Calculated properties

compound & space group & system & theory & remark & isotropic hyperfine coupling constant of ⁶⁷Zn [MHz] & axial hyperfine parameter b(⁶⁷Zn) (where A∥ = a + 2b) [MHz] \\
\hline
wurtzite ZnO & P63mc & vacancy of O next to a vacancy of Zn, charge +1, spin 1/2, about C1 symmetry, nucleus: Zn with 4 O at 1.93 to 2.00 Å, 2.0 Å from the atom with the most spin, the lower in isotropic coupling's size of 2 such & PBEsol on HSE06 geometries & the isotropic part lacks core polarization & -13.0 & -1.67 \\